Calculated properties

[PW91] Se4 Sn1 V1, nanosheet, ε_biax = +1.5% in plane: vacuum work function = 5.76 eV
[rev-vdW-DF2] Ge1 Sb2 Se4, nanosheet, ε_biax = +1% in plane (remark: doubtful): vacuum work function = 5.87 eV